K$_2$BaCuN$_6$O$_{12}$ in Fmmm, orthorhombic, neutral vacant O site (site 3 of 3), 44-atom supercell, referenced to the pure elements | DFT-PBEsol | energy of formation 2.14 eV
Sr$_2$Ir$_2$GaSi in P4mm, tetragonal, neutral Ir on the Ga site, 24-atom supercell, referenced to the pure elements | PET-MAD-S 1.6 (machine-learned potential) | energy of formation 1.90 eV
BaYB$_{12}$ in P4/mmm, tetragonal, neutral Y self-interstitial, 28-atom supercell, referenced to the pure elements | SevenNet-l3i5 (machine-learned potential) | energy of formation 4.04 eV
Ti2NbPd9 in P4/mmm, neutral Pd vacancy (site 3 of 4), 48-atom cell, from the pure elements | r²SCAN+SOC (remark: doubtful: it includes the strain energy of another functional's geometry) | energy of formation 2.16 eV
K$_8$Na$_3$Tl$_{13}$ in R$\bar{3}$m, rhombohedral, neutral Na on the Tl site (next to 5 K, 1 Na and 6 Tl), 24-atom supercell, referenced to the pure elements | PET-OMAD-S (machine-learned potential) | energy of formation 0.40 eV
Ir$_2$PtNiAl$_4$ in P4mm, tetragonal, neutral Ni on the Ir site (8-fold site), 32-atom supercell, referenced to the pure elements | GAM | energy of formation 0.68 eV
Cs$_2$KRhCl$_6$ in Fm$\bar{3}$m, cubic, neutral Cs on the K site, 40-atom supercell, referenced to the pure elements | DFT-PBEsol | energy of formation 0.45 eV
barium bromide in P31m, trigonal, neutral interstitial H, supercell of 27 atoms, under bromine-rich conditions | PBEsol+D3 (remark: doubtful: it includes the strain energy of another functional's geometry) | energy of formation 1.95 eV
Mo$_3$Ir$_2$Cu$_3$ in R32, rhombohedral, neutral vacant Cu site, 32-atom supercell, referenced to the pure elements | DFT-PBEsol | energy of formation 0.99 eV
Sn$_2$S$_3$Te in P1, triclinic, neutral interstitial O, 24-atom supercell, referenced to the pure elements | r²SCAN+rVV10 (remark: doubtful: it includes the strain energy of another functional's geometry) | energy of formation -1.17 eV
CaMg$_2$Au$_2$ in P4/mmm, tetragonal, neutral Mg on the Au site, 30-atom supercell, referenced to the pure elements | DFT-HSE06 (remark: doubtful: it includes the strain energy of another functional's geometry) | energy of formation 1.41 eV
Sr$_2$Pt$_4$Ga$_3$Bi in C222, orthorhombic, neutral vacant Sr site, 30-atom supercell, referenced to the pure elements | r²SCAN+SOC (remark: doubtful: it includes the strain energy of another functional's geometry) | energy of formation 3.78 eV
Cd8Se7Te in Pm, neutral Se vacancy (site 2 of 5), 32-atom cell, from the pure elements | DFT-r2SCAN | energy of formation 3.19 eV
La$_5$In$_2$As in I4/mcm, tetragonal, neutral vacant La site (14-fold site), 32-atom supercell, referenced to the pure elements | DFT-r2SCAN | energy of formation 1.44 eV
Nb12MoAl3 in Pmmm, neutral Nb vacancy (site 1 of 5), 32-atom cell, from the pure elements | PET-OMAD-S (machine-learned potential) | energy of formation 2.76 eV
BaPd$_4$SnP$_2$ in P4/mmm, tetragonal, neutral vacant Pd site, 32-atom supercell, referenced to the pure elements | PET-OMAD-S (machine-learned potential) | energy of formation 1.26 eV
NiAuCu$_2$Zn$_4$ in R$\bar{3}$m, rhombohedral, neutral Au on the Ni site, 32-atom supercell, referenced to the pure elements | r²SCAN+rVV10 | energy of formation 0.05 eV
Zr$_3$GeO$_8$ in I$\bar{4}$2m, tetragonal, neutral interstitial Li, 24-atom supercell, referenced to the pure elements | DFT-r2SCAN | energy of formation 1.65 eV
MgTiFe$_4$ in F$\bar{4}$3m, cubic, neutral Ti on the Mg site, 24-atom supercell, referenced to the pure elements | DFT-PBEsol (remark: doubtful) | energy of formation -1.07 eV
Y2Pd5Ag in I4/mmm, neutral Y-on-Pd antisite (next to 8 Pd and 4 Y), 32-atom cell, from the pure elements | r²SCAN+SOC (remark: doubtful: it includes the strain energy of another functional's geometry) | energy of formation 1.64 eV
Hf$_2$S$_3$Se, neutral vacant Se site (site 2 of 2) in a sheet, 36-atom supercell, referenced to the pure elements | DFT-HSE06 (remark: doubtful: it includes the strain energy of another functional's geometry) | energy of formation 3.72 eV
Zr2CoZn in P4/mmm, neutral Co vacancy, 32-atom cell, from the pure elements | PET-OMat-S (machine-learned potential) | energy of formation 1.42 eV
Si7Ge3Sn4 in P1, neutral Ge vacancy (next to 3 Si and 1 Sn), 28-atom cell, from the pure elements | DFT-r2SCAN (remark: doubtful: a label or description may not fit the structure that was computed) | energy of formation 1.30 eV
Ti$_5$Co$_6$Cu in C2/m, monoclinic, neutral vacant Co site (13-fold site), 24-atom supercell, referenced to the pure elements | DFT-PBEsol | energy of formation 0.82 eV